compound; space group; method; B0 [GPa]
Bi3 La6 P1 S2; C2/m; PET-MAD-S 1.6 (machine-learned potential); 54
Al1 As1 Ga6 Sb6; Imm2; PET-OMAD-S (machine-learned potential); 50
Au2 Se1; Pn-3m; PET-OMAD-S (machine-learned potential); 70
CaLaInSn; Amm2; DFT-HSE06; 47
Cu1 I1 Ni2 O6; R3; PET-OMat-S (machine-learned potential); 141
As1 Ca1 Cd2 Sb1; P3m1; DFT-PBEsol; 49
Au1 Fe1 Sb4; P2/m; PET-OMat-S (machine-learned potential); 69
Ba1 O6 Rh1 Sc1; P312; MACE-MPA-0 (machine-learned potential); 66
Be4 Te5 Zn1; I-4m2; GFN1-xTB (tight binding); 80
Ba1 Fe1 Ni1 P2; F222; MACE-MPA-0 (machine-learned potential); 93
Ti2IrRhCo2Al2; P-4m2; PET-OMat-S (machine-learned potential); 187
Te2 Zr1; R-3m; r2SCAN+D3(BJ); 25